Computed values

1. a free-standing (100) film of 6 cation layers cut from monoclinic (P21/c) ZrO2, with 2 × (O replaced by 2 F) on each face per 28 Å² cell: HSE06 on r2SCAN+rVV10 geometries (remark: not checked against measurements; the k-mesh can miss a band edge) ionisation energy (mean of both faces) 8.18 eV, electron affinity (mean of both faces) 3.01 eV, computed band gap (counting any surface states) 5.2 eV
2. isolated slab with 8 metal-atom layers built from bulk ferroelectric Pca21 HfO2 in the (101) orientation, polar axis ∥ c, 1 O_ads (peroxide)/36 Å² on each face: r2SCAN+rVV10 (remark: not checked against measurements; it may have no barrier to the lower form; only metastable; the k-mesh can miss a band edge) ionisation energy (polarization's positive face) 4.84 eV, ionisation energy (polarization's negative face) 7.00 eV, electron affinity (polarization's positive face) 2.57 eV, electron affinity (polarization's negative face) 4.73 eV, computed band gap (counting any surface states) 2.3 eV
3. m-Hf0.5Zr0.5O2 (-101) slab in vacuum (P21/c, 8 cation layers), alternating Hf and Zr planes, 3 NH3 adsorbed per 35 Å² cell on each surface: r2SCAN+rVV10 (remark: the same calculation in HSE06 missed its lab check; some molecules are loosely bound and turn easily; sensitive to the arrangement of H; the k-mesh can miss a band edge) ionisation energy (from the bulk band edge, mean of both faces) 4.86 eV